First-principles data

one extra Ti atom in 7% F fluorosilicate glass (SiOF), in charge state +2, E_F = (E_VBM + E_CBM)/2, averaged over the most favourable site per cell | DD-PBE0 on r²SCAN geometries (remark: not checked against measurements; the glass is a bond-switching model) | E_sol (ref. free Ti atom): -4.46 eV
MoN in Pnma, orthorhombic, Fe-for-N substitution, chemical potentials bounded by the elemental phases or spontaneous vacancy formation, competing compounds not considered | optB86b-vdW on r²SCAN geometries (remark: not checked against measurements; the perfect host can distort, which makes this less sure) | defect formation energy of dissolved Fe, Mo-rich chemical potentials, bulk Fe reference: 3.73 eV | defect formation energy of dissolved Fe, N-rich chemical potentials, bulk Fe reference: 4.80 eV
Ta5N6 in P6_3/mcm, hexagonal, Au-for-Ta substitution, lowest-energy inequivalent site | PBEsol on r²SCAN geometries (remark: not checked against measurements) | solution energy of Au relative to bulk Au and bulk Ta: 5.75 eV
NiSi in Pnma, orthorhombic, Sc-for-Ni substitution, chemical potentials bounded by the elemental phases or spontaneous vacancy formation, competing compounds not considered | PBEsol on r²SCAN geometries (remark: not checked against measurements) | defect formation energy of dissolved Sc, Ni-rich chemical potentials, bulk Sc reference: 2.16 eV | defect formation energy of dissolved Sc, Si-rich chemical potentials, bulk Sc reference: 0.98 eV
PtAl2 in Fm-3m, cubic, Au-for-Pt substitution | RPBE on r²SCAN geometries (remark: not checked against measurements) | solution energy of Au relative to bulk Au and bulk Pt: 1.29 eV
W2C in P-31m, trigonal, Zn-for-C substitution, most stable of the symmetry-inequivalent sites, chemical-potential limits from the pure elements or the onset of spontaneous vacancies, other compounds neglected | RPBE on r²SCAN geometries (remark: not checked against measurements) | defect formation energy of dissolved Zn, W-rich chemical potentials, bulk Zn reference: 4.33 eV | defect formation energy of dissolved Zn, C-rich chemical potentials, bulk Zn reference: 4.43 eV
OsAl in Pm-3m, cubic, Hf-for-Os substitution, chemical potentials bounded by the elemental phases or spontaneous vacancy formation, competing compounds not considered | r2SCAN (remark: not checked against measurements) | defect formation energy of dissolved Hf, Os-rich chemical potentials, bulk Hf reference: 0.07 eV | defect formation energy of dissolved Hf, Al-rich chemical potentials, bulk Hf reference: -0.81 eV
one Ti interstitial in carbon-doped oxide (SiCOH) with one in four bridges being CH2, in charge state +1, E_F = (E_VBM + E_CBM)/2, averaged over the most favourable site per cell | PBEsol on r²SCAN geometries (remark: not checked against measurements; the glass is a bond-switching model) | solution energy referenced to bulk Ti: 2.05 eV | E_sol (ref. free Ti atom): -3.78 eV